Simulation summary

1. trigonal trisilicon tetranitride [P31c], α-Si$_3$N$_4$ structure type, shear on the (11-20) plane along [0001], all other stress components relaxed: DFT-r2SCAN (remark: the indices depend on the axes' setting, which may be turned 180° about c from the usual one) minimum optical phonon frequency at Γ (28% shear strain, imaginary shown as negative) 4.55 THz
2. near-interfacial O_i defect in an a-HfO$_2$/a-SiO$_2$ stack, a-HfO$_2$, 1.0 Å from interface 2, neighbours 2 Hf + 1 O at q = +2, 2 Hf + 1 Si at q = -2: DFT-HSE06 (remark: one site in one model; the defect moves or rebonds away from this site) integrated spin density in charge state -2 0.00 μB, shortest interatomic distance from the O atom to a bonded neighbour, Si, charge state -2 1.638 Å, IAO charge of the O atom, charge state -2 -0.88 e
3. hexagonal osmium [P6$_3$/mmc], vacancy-assisted Li migration, substitutional on the Os site, paired with V_Os: DFT-r2SCAN Q$_{Bader}$(Li), lowest-energy state 0.84 e, magnetic moment of Li in the lowest-energy state 0 μB, relaxation volume Ω$_{rel}$ of the lowest-energy state -5.3 Å³, shortest Li-Os distance in the lowest-energy state 2.66 Å
4. GaAs(100)(2×2) whose outermost As dimers each bear a single H, etch step *Ga + *AsH + HF(g) + H2O(g) → *Ga-F + *AsH-H + H2O(g) (HF splitting its H-F bond over Ga and AsH, with H2O as the proton's relay), 1.28 nm² slab cell: HSE06-D3(BJ)//r2SCAN+rVV10 (remark: not checked against measurements) ΔE‡ relative to the adsorbed state 1.21 eV, apparent activation barrier relative to the separated reactants 0.33 eV, reverse activation barrier relative to the adsorbed products 0.48 eV
5. amorphous In-Ga-Zn oxide (In:Ga:Zn = 2:3:1), Ga atom (bonded to 4 O at 1.83 to 1.86 Å) (the highest in coupling of 3 such), defect-free, quenched sample 7: r2SCAN with semicore states (remark: such values missed their lab check; a learned potential made the glass; the sign means little, as η is near 1) nuclear quadrupole coupling constant C_Q of ⁷¹Ga -17.0 MHz
6. hafnium zirconate [Pc], Y–La defect pair (Y$_\text{Hf}$–La$_\text{Hf}$), polar orthorhombic phase, Hf and Zr in alternate (001) planes, charge -1, spin 1/2, about C1 symmetry, nucleus: O with 1 O at 2.13 Å, 1 Hf at 2.19 Å, 2 Zr at 2.19 to 2.28 Å and 1 Y at 2.38 Å, 2.13 Å from the atom with the most spin: DFT-HSE06 (remark: this charge is never the stable one) smallest-magnitude principal value of the ¹⁷O hyperfine tensor -7.50 MHz, principal component of A(¹⁷O) with the second-largest magnitude -7.66 MHz, principal component of A(¹⁷O) with the largest absolute value -193 MHz, core spin-polarisation contribution to A$_{iso}$(¹⁷O) 53.0 MHz
7. bare Cu(111), ordered monolayer of the carboxylic acid C8H8O2 (R-COOH → RCOO* + ½ H2, R = benzyl): r2SCAN+rVV10 on rev-vdW-DF2 geometries (remark: this kind of calculation missed its lab check) molecular areal density of lowest energy per molecule (candidates 3.64, 4.55 and 5.21) 4.55 molecules/nm²
8. nitrided SiO2 on the polar faces of 4H-SiC, Si atom (bonded to 1 H at 1.46 Å, 2 O at 1.62 to 1.65 Å and 1 N at 1.72 Å; bonded to the added H; 1.8 Å into the amorphous SiO2 from the interface at the Si face (0001) of 4H-SiC) at an O vacancy with added H (charge 0; spin moment 1 μB; 1.6 Å into the amorphous SiO2 from the interface at the Si face (0001) of 4H-SiC) in a stack: PBEsol ΔSCF on HSE06 geometries (remark: atoms' shifts narrowly missed their lab check; one small model of the interface; the mean of any spin-split line; a lower structure may be missing; the frozen core made Si's shifts 12% too large in test molecules; includes this model's interface dipole) Si 2p core-level shift relative to the mean binding energy inside defect-free 4H-SiC 1.15 eV
9. wurtzite aluminium nitride [P6$_3$mc], H–Mg defect pair (H$_\text{i}$–Mg$_\text{Al}$), total magnetic moment 1 μB for q = +1 and 0 μB for q = 0: HISS + one-dimensional multiphonon theory with HSE06 coupling (remark: near or past the s-wave limit, so it only shows fast capture; such values missed their lab check badly, and real capture can be far faster) direct multiphonon-emission cross section for valence-band hole capture at 300 K, q = 0 4.6e-14 cm²
10. (101) surface of α-cristobalite SiO$_2$ with 4.9 Q³ silanols/nm², band of the O-H stretch of weakly hydrogen-bonded OH bonded to Si (the lower in wavenumber of 2 such; 3 modes per cell) at the reacting site before the step O-SiMe3* + WF6 → O-WF5* + SiMe3F (earlier: SiMe3(NMe2) binds at O-H and loses NMe2 as HNMe2), 1.6 nm² per periodic cell: DFT-PBEsol avg. bond length (stretching bonds) 0.984 Å
11. indium zinc oxide (amorphous, 1 In per 3 Zn), O atom (bonded to 2 In and 2 Zn; 3.30 Å from the defect) at interstitial H (charge +1; as a hydroxyl; nearest metals Zn at 2.3 Å, Zn at 2.4 Å, In at 2.6 Å, In at 2.8 Å and In at 2.9 Å): HSE06 on r2SCAN geometries (remark: such values missed their lab check; a learned potential made the glass) ¹⁷O quadrupole coupling C_Q (eQV_zz/h) -2.99 MHz
12. cubic boron nitride, vacancy–O defect pair (V$_\text{B}$–O$_\text{N}$), charge +1, spin 3/2, about C3v symmetry, nucleus: B with 4 N at 1.53 to 1.57 Å, 1.53 Å from the atom with the most spin, mean of 6 alike: DFT-HSE06 (remark: a state with opposed spins is lower; not HSE06's ground state) boron-11 quadrupole coupling constant (QCC) 0.25 MHz, quadrupole asymmetry parameter 0.56, net spin within the atom's Voronoi cell -0.006 electrons, atomic s spin population ρ$_s$ (PAW sphere) -0.005 electrons, atomic p spin population ρ$_p$ (PAW sphere) -0.014 electrons
13. cubic magnesium monoxide [Fm-3m], Ag at the Mg position (Ag$_\text{Mg}$), total magnetic moment 2 μB for q = +1 and 1 μB for q = 0: HISS (remark: such values missed their lab check) reorganization energy in charge state +1, from the optimized geometry of charge state 0 1.17 eV, Huang–Rhys factor for lattice relaxation after the charge-state change 0 → +1, evaluated in charge state +1 17, 1D effective phonon energy ħΩ, charge +1, +1/0 CCD 60 meV, reorganization energy in charge state 0, from the optimized geometry of charge state +1 1.30 eV, Huang–Rhys factor for lattice relaxation after the charge-state change +1 → 0, evaluated in charge state 0 19, 1D effective phonon energy ħΩ, charge 0, +1/0 CCD 62 meV
14. clean W(110) single-crystal surface, ordered monolayer of the phosphonic acid C6H2F5O3P (R-PO(OH)2 → RPO3H* + ½ H2, R = pentafluorophenyl): BEEF-vdW on rev-vdW-DF2 geometries (remark: this kind of calculation missed its lab check) molecular areal density of lowest energy per molecule (candidates 2.83, 3.54 and 4.04) 3.54 molecules/nm²
15. amorphous In-Zn oxide (In:Zn = 2:1), Zn atom (bonded to 4 O; 3.93 Å from the defect) at an O vacancy (charge +2; the missing O was bonded to 3 In; nearest metals In at 1.9 Å, In at 2.2 Å, In at 2.5 Å, In at 3.0 Å and In at 3.2 Å): DFT-r2SCAN (remark: such values missed their lab check; a learned potential made the glass) ⁶⁷Zn quadrupolar coupling constant C_Q -12.7 MHz, η (EFG) 0.34
16. a-InGaZnO (In:Ga:Zn = 3:2:1), O atom (bonded to 3 In and 1 Ga; 3.64 Å from the defect) at an O vacancy (charge +2; the missing O was bonded to 3 In and 1 Ga; nearest metals In at 2.3 Å, In at 2.4 Å, Ga at 2.4 Å, In at 2.5 Å and Ga at 3.7 Å): HSE06 on r2SCAN geometries (remark: such values missed their lab check; a learned potential made the glass) ¹⁷O quadrupole coupling C_Q (eQV_zz/h) 4.37 MHz